Calculated properties

formula	symmetry	case	functional	remark	result	measured
calcium scandium germanate	#230	temperature: 300	Boltzmann equation in PET-MAD, on a structure that the potential relaxed and DFT didn't	-	proportion of lattice thermal conductivity due to interband phonon tunnelling at 300 K (Boltzmann transport, machine-learned interatomic potential) 18.33 %; four-phonon scattering fraction for heat-carrying phonons at 300 K (BTE, MLIP) 4.1 %; cutoff MFP giving half of the total lattice thermal conductivity at 300 K by the BTE with a machine-learned force field 50.4 nm; κL along a at 300 K (MLIP, BTE) 5.45 W/(m K); MLIP-based phonon thermal conductivity in the b direction at 300 K from Boltzmann transport theory 5.45 W/(m K); c-axis phonon thermal conductivity κph at T = 300 K (Boltzmann transport equation, MLFF) 5.45 W/(m K)	-
CoNi2H4	#123	-	r²SCAN	-	E_f 0.07 eV/atom	-
CuGaTeSe(110) slab	#9	-	r²SCAN+rVV10	-	surface energy 0.58 J m⁻²	-
K2Sc2Se3	#166	-	r²SCAN	-	modulus of rigidity (G) 9 GPa; Young's modulus E 24 GPa	-
KMoOCl5	#12	-	rev-vdW-DF2	-	calculated bandgap 0.52 eV	-
RbNi2P2	#12	-	r²SCAN	-	compression modulus 52 GPa	-
Cu4B4TeSe7	P1	-	HSE06, of the electrons alone, at long wavelengths	-	optical birefringence 0.077; real part of the refractive index 2.802	-
InGaN2	Pna21	gap: G0W0, wavelength: 193, period: 100, width: 30, height: 150	r²SCAN with the gap of G₀W₀@r²SCAN, with independent particles	-	refractive index n of the film at 193 nm 2.52; film k at 193 nm 1.14	-
RhVO4	Cmcm	temperature: 300, grain: 50	r²SCAN+U	-	lattice thermal conductivity along the most conductive direction at 300 K (BTE, r2SCAN+U) 43.19 W/(m K); average κL at 300 K without isotope scattering (r2SCAN+U, phonon BTE) 34.17 W/(m K); four-phonon contribution to the total scattering rate of heat-carrying phonons at 300 K (BTE, r2SCAN+U) 3.5 %; phonon mean free path at 50% cumulative lattice thermal conductivity at 300 K (BTE, r2SCAN+U) 137.7 nm; κph,a (300 K, r2SCAN+U BTE) 30.11 W/(m K); lattice contribution to the thermal conductivity along b at 300 K (Peierls–Boltzmann equation, r2SCAN with a Hubbard U correction) 29.12 W/(m K)	-
Ra6Pt2TlBi	#38	-	r²SCAN+rVV10	-	net spin moment 0.00 μ_B/atom	-
monoclinic titanium monoxide	-	-	r²SCAN+U	without scattering by electrons or spins	κph,a (300 K, r2SCAN+U BTE) 22.90 W/(m K); lattice contribution to the thermal conductivity along b at 300 K (Peierls–Boltzmann equation, r2SCAN with a Hubbard U correction) 21.93 W/(m K); κL along c at 300 K (r2SCAN+U, phonon BTE) 19.07 W/(m K); lattice thermal conductivity along the most conductive direction at 300 K (BTE, r2SCAN+U) 22.90 W/(m K); average κL at 300 K without isotope scattering (r2SCAN+U, phonon BTE) 21.68 W/(m K)	TiO (cubic NaCl type, Fm-3m): thermal conductivity 11 W/(m K)
ScV2MoC3H	#160	-	r²SCAN	-	modulus of rigidity (G) 98 GPa; Young's modulus E 259 GPa	-